formula	space group	case	method	average volume per atom [Å3/atom]
ordered Mg0.4Zn0.6S0.4Se0.6	Imm2, No. 44	+1% biaxial strain in the (010) plane	PET-OMat-S (machine-learned potential)	23.7